Calculated properties

Task: estimate the r²SCAN result for a (10-11)-oriented ScZrAu2Ga2 surface in P-6m2, No. 187 (a half layer of Au termination above Ga).
Answer: work function Φ 3.89 eV

Q: What does r²SCAN give for a (0001)-oriented ScCo3Si2 surface in P6/mmm, No. 191 (a half layer of ScSi2 termination above 3 Co)?
A: The work function Φ is 4.58 eV.

Task: estimate the r²SCAN result for the (101) surface of Mg4In2N in I41/amd (ending in Mg over MgN, Mg and In).
Answer: work function Φ 3.41 eV

Q: What does r²SCAN give for a (100)-oriented Y2Sc3Rh2 surface in C2/m, No. 12 (a half layer of Sc termination above Sc and YRh)?
A: The work function Φ is 3.26 eV.

Task: estimate the r²SCAN result for a (10-11)-oriented HoV6Sn6 surface in P6/mmm, No. 191 (2 Sn termination above 3 V).
Answer: work function Φ 4.41 eV

Task: estimate the r²SCAN result for a (100) slab of westerveldite (FeAs) (a half layer of Fe termination above As).
Answer: work function Φ 4.27 eV

Q: What does r²SCAN give for a (001)-oriented Sc8RhPd2 surface in C2/m, No. 12 (Sc termination above ScPd)?
A: The work function Φ is 3.44 eV.

Q: What does r²SCAN give for a (001)-oriented Ti8PdZn3 surface in P4/mmm, No. 123 (Zn termination above Ti, Ti and Pd)?
A: The work function Φ is 3.90 eV.

Q: What does r²SCAN give for a (100)-oriented Mg2FeIr5B2 surface in P4/mbm, No. 127 (B termination above Ir)?
A: The work function Φ is 5.18 eV.

Task: estimate the r²SCAN result for a (111)-oriented Sm3Tl5 surface in Cmcm, No. 63 (Tl termination above Tl and Sm).
Answer: work function Φ 3.86 eV

Task: estimate the r²SCAN result for a (110)-oriented Cr3RhN surface in Pm-3m, No. 221 (2 Cr termination above CrRhN).
Answer: work function Φ 4.23 eV

Task: estimate the r²SCAN result for the (0001) surface of Ca10Pt7Si3 in P63/mcm (ending in half a plane of Ca over 3 Pt).
Answer: work function Φ 2.83 eV

Task: estimate the r2SCAN+rVV10 result for the (210) surface of BaTe2 in Pnma (ending in Ba over 2 Te).
Answer: work function Φ 4.06 eV

Q: What does r²SCAN give for a (110)-oriented NiRu2Ga3 surface in Cmmm, No. 65 (a half layer of Ni termination above Ga)?
A: The work function Φ is 4.38 eV.

Q: What does r²SCAN give for a (100) slab of ferrite (Fe) (Fe termination above Fe)?
A: The work function Φ is 3.73 eV.
In experiments on the (100) surface of Fe (Im-3m), the work function is 4.68 eV (bcc, single crystal, (100) face).

Task: estimate the r²SCAN result for a (001)-oriented PrSn2 surface in Cmmm, No. 65 (3 Sn termination above Pr2Sn).
Answer: work function Φ 4.72 eV